Calculated properties

Calculations on trigonal Sn3PbI8 [P-3m1, #164] with PBEsol+D3(BJ) (remark: doubtful: it includes the strain energy of another functional's geometry) yield an enthalpy of mixing ΔH_mix from the P-3m1 end members PbI2 and SnI2 of 0.295 meV atom⁻¹.